{"compound": "InGaZnO4 (amorphous)", "system": "O atom (bonded to 3 In and 1 Ga; 3.86 Å from the defect) at an O vacancy (charge +2; the missing O was bonded to 1 In and 3 Zn; nearest metals Zn at 2.0 Å, In at 2.2 Å, Zn at 2.4 Å, Zn at 2.7 Å and Zn at 3.3 Å)", "method": "LAK on r²SCAN geometries", "remark": "such values missed their lab check; a learned potential made the glass; includes a lasting rearrangement of the glass", "¹⁷O C_Q [MHz]": 2.03}